When Sc<sub>3</sub>BSn (space group #221) (uniaxially strained by +2% along [111]) is calculated with DFT-PBE, the energy relative to the unstrained structure is 3.487 meV/atom and the uniaxial stress σ (positive in tension) is 2.805 GPa.

We ran DFT-PBE on CrNbTa<sub>2</sub>N<sub>4</sub> (space group #156) and found that its cell volume per atom is 12.5 A^3/atom.

We ran DFT (r2SCAN) on Cr<sub>3</sub>Cu<sub>2</sub>O<sub>7</sub> (space group #11) and found that its net magnetization is 0.50 μB/atom.

We ran DFT-PBE on a two-dimensional crystal of GaTe (+3% in-plane uniaxial strain perpendicular to the shortest lattice vector) and found that its m<sub>h</sub>* (harmonic average over directions) is 1.516 mₑ, its energy relative to the unstrained structure is 5.128 meV/atom and its uniaxial stress as force per unit width (positive for tension) is 1.525 N/m.

We ran DFT-PBEsol on Al3P2As (space group P3m1) (+1.5% uniaxial strain along [0001]) and found that its mean ε<sub>trans</sub> is -0.315 %.

We ran DFT-PBE on PtFeAs (space group #189) (-3.6% (0001) biaxial strain, out-of-plane dimension fixed) and found that its mean nearest-neighbour distance is 2.459 angstrom, its minimum distance from Fe to its nearest neighbors is 2.483 angstrom and its longest Fe–neighbour distance in the first coordination sphere is 2.852 angstrom.

We ran PBE+D3(BJ) on rhombohedral Sb<sub>2</sub>Se<sub>3</sub> and found that its Hill-averaged shear modulus G<sub>H</sub> is 26.49 GPa, its E<sub>Hill</sub> is 65.56 GPa, its stiffness matrix element C11 is 94.16 GPa, its stiffness matrix element C12 is 25.57 GPa, its stiffness matrix element C13 is 25.88 GPa and its stiffness matrix element C33 is 48.96 GPa.

When TiWS<sub>2</sub>Te<sub>2</sub> (space group #187) is calculated with DFT (r2SCAN), the net magnetization is 0.03 μB/atom.

We ran DFT-PBE on Sn<sub>2</sub>CuAgNi<sub>4</sub> (space group #123) (under biaxial strain of -3% in the (100) plane) (remark: doubtful) and found that its length of lattice vector c is 6.164 angstrom and its longest Ni–neighbour distance in the first coordination sphere is 3.256 angstrom.

When L12 Au<sub>3</sub>Ni is calculated with DFT-PBE, the aggregate compressional wave velocity V<sub>P</sub> is 3.224 km/s, the transverse sound velocity v<sub>t</sub> of the polycrystalline aggregate is 1.091 km/s and the Debye characteristic temperature from elastic data is 145.5 K.

We ran RPBE on Ti<sub>3</sub>HfO<sub>8</sub> (space group #8) (under 10 GPa) and found that its computed bandgap energy is 2.44 eV.

When 2H-SnS<sub>2</sub> (under +4.5% shear between [11-20] and [1-100]) is calculated with GW (G0W0@PBE), the computed bandgap energy is 1.85 eV. As measured, SnS2 (P-3m1) has a band gap of 2.1 eV (n-type).